| compound | symmetry | case | theory | remark | effective mass of electrons [m_0] |
|---|---|---|---|---|---|
| spinel Lu2CdSe4 | - | under biaxial strain of +1% in the (110) plane | GGA-PBE | - | 0.13 |
| GeSiO4 | F-43m | - | DFT-LDA | - | 0.58 |
| YSc6InN8 | C2/m | +3% biaxial strain in the (001) plane | GGA-PBEsol | - | 0.26 |
| YAlO3 | Imma | - | GGA-PBEsol | - | 0.79 |
| Pb2TiSnO6 | P4mm | -3.6% strain along [001], no Poisson relaxation | GGA-PBE | - | 0.43 |
| TiSiC2 | P63mc | - | SCAN | - | 0.69 |
| Ga5AlP2As4 | R3 | - | GGA-PBE | - | 0.07 |
| α-GaPO4 | P3121 | under biaxial strain of -1.2% in the (0001) plane | GGA-PBE | - | 0.51 |
| monoclinic HfO2 | P21/c | +2% uniaxial strain along [010], other dimensions held | GGA-PBE | - | 1.36 |
| MoO3 | - | two-dimensional crystal, biaxial in-plane strain ε = -1.5% | GGA-PBE | doubtful: the result may have an error that comes from the set-up or the analysis | 0.53 |
| GeSi3 | P3m1 | +2.4% biaxial strain in the (0001) plane, other dimensions held | GGA-PBE | - | 0.12 |
| Sc2YAlO6 | R3 | - | GGA-PBEsol | doubtful | 2.89 |
| ordered ScAl1.5In1.5O6 | R3 | - | GGA-PBEsol | - | 0.34 |
| ordered SrHf0.5Zr0.5O3 | P21/c | - | GGA-PBEsol | - | 0.67 |
| CuMnO2 | P-1 | under biaxial strain of +1.5% in the (001) plane | GGA-PBEsol | doubtful: the k-points may have missed a band edge, or a crossing of bands | 0.85 |
| NbVO5 | Cm | -3.6% biaxial strain in the (001) plane | GGA-PBE | - | 1.65 |